Computed values

1. F-covered Ge(100) at 15.6 F atoms/nm², starting from the clean p(2×2) buckled-dimer surface, reaction F(g) → F(surface), 1.28 nm² surface cell: HSE06//r²SCAN+rVV10 (remark: r2SCAN+rVV10 missed its lab check on metals; a rebuilt layer, which a real surface needn't reach) integral reaction energy at this coverage, averaged from zero coverage -4.13 eV
2. clean AlN(10-10) surface after uptake of 6.5 F atoms/nm², reaction HF(g) → F(surface) + 1/2 H2(g), 0.93 nm² surface cell: rev-vdW-DF2//r²SCAN+rVV10 (remark: not checked against measurements; a rebuilt layer, which a real surface needn't reach) integral reaction energy at this coverage, averaged from zero coverage -1.48 eV
3. clean GaAs(110) surface after uptake of 4.4 Cl atoms/nm², reaction HCl(g) → Cl(surface) + 1/2 H2(g), 1.35 nm² surface cell: HSE06//r²SCAN+rVV10 (remark: r2SCAN+rVV10 missed its lab check on metals; a rebuilt layer, which a real surface needn't reach) integral reaction energy at this coverage, averaged from zero coverage -0.72 eV
4. hydroxylated anatase-phase TiO2(001), 4.7 terminal OH per nm², after adsorbing 1.6 HCl per nm², reaction HCl(g) → HCl(surface, split or whole), 1.28 nm² surface cell: HSE06//r²SCAN+rVV10 (remark: not checked against measurements) integral reaction energy at this coverage, averaged from zero coverage -0.73 eV, mean energy change of the reaction on going from 0.8 nm⁻² to this coverage -0.82 eV
5. I/Ag(111) with 3.5 I atoms nm⁻² adsorbed on the originally clean surface, reaction HI(g) → I(surface) + 1/2 H2(g), 0.86 nm² surface cell: rev-vdW-DF2//r²SCAN+rVV10 (remark: r2SCAN+rVV10 missed its lab check) integral reaction energy at this coverage, averaged from zero coverage -1.54 eV
6. clean RuAl(110) surface after uptake of 16.0 S atoms/nm², reaction H2S(g) → S(surface) + H2(g), 1.00 nm² surface cell: RPBE//r²SCAN+rVV10 (remark: r2SCAN+rVV10 missed its lab check; a rebuilt layer, which a real surface needn't reach; r2SCAN+rVV10's magnetism here may be an artefact) integral reaction energy at this coverage, averaged from zero coverage -0.70 eV
7. initially bare Cu(111), after adsorbing 4.6 Br per nm², reaction Br(g) → Br(surface), 0.66 nm² cell: rev-vdW-DF2//r²SCAN+rVV10 (remark: r2SCAN+rVV10 missed its lab check) integral reaction energy at this coverage, averaged from zero coverage -3.08 eV
8. α-MoO3(010) (initially bare) at a coverage of 3.1 HF/nm², reaction HF(g) → HF(surface, split or whole), 1.29 nm² surface cell: rev-vdW-DF2//r²SCAN+rVV10 (remark: not checked against measurements; the slab may be too thin) integral reaction energy at this coverage, averaged from zero coverage -0.37 eV, mean energy change of the reaction on going from 1.5 nm⁻² to this coverage -0.46 eV